Computed values

ZnPd3 in P63/mmc
functional: r2SCAN+rVV10
volume: 14 Å³ per atom